DFT results

formula & system & method & remark & mean in-plane Young's modulus of the sheet [N/m] \\
\hline
ZrSnTeS3 & sheet & DFT (r2SCAN) & doubtful: differences from other cells or methods may come from unequal k-meshes, smearings or other settings & 55.62 \\
ScSbSeTe2 & two-dimensional structure & DFT (PBEsol) & - & 61.99 \\
Ga2TeSe & two-dimensional structure & SevenNet-0 (machine-learned potential) & - & 34.89 \\
PtO2 & two-dimensional structure & PET-OMAD-S (machine-learned potential) & - & 129.8 \\
BiOF & two-dimensional structure & DFT (PBEsol) & - & 102.1 \\
AgF & two-dimensional structure & DFT (LDA) & - & 15.98 \\
CdCl2 & two-dimensional structure & BLYP & - & 21.24 \\
ZnI2 & two-dimensional structure & MACE-MPA-0 (machine-learned potential) & - & 15.24 \\
TiSnTeS3 & two-dimensional structure & MACE-MPA-0 (machine-learned potential) & doubtful: differences from other cells or methods may come from unequal k-meshes, smearings or other settings & 44.40 \\